{"formula": "intermetallic RbK4AuBi2", "sg": "R-3m", "xc": "MACE-MPA-0+D3(BJ) (machine-learned potential)", "formation energy per atom [eV/atom]": -0.4}